## cubic Ti2MoIr (space group Fm-3m, No. 225), at the lattice parameters of Ti2MoAl
GGA-PBEsol results
mean distance to the nearest neighbour: 2.722 Å
mean distance from the Ir site to its 8 nearest neighbours: 2.722 Å

## cubic Li2ZnAl (space group Fm-3m, No. 225)
GGA-PBE results
remark: doubtful
mean Fermi velocity: 11.63 10⁵ m/s